HSE06 on r2SCAN geometries predicts that an In atom (bonded to 5 O at 2.11 to 2.19 Å) in amorphous In-Zn oxide (In:Zn = 2:1) (defect-free, quenched sample 2) (remark: such values missed their lab check, which had only other elements; a learned potential made the glass; the sign means little, as η is near 1) has an indium-115 quadrupolar coupling C_Q of 53 MHz.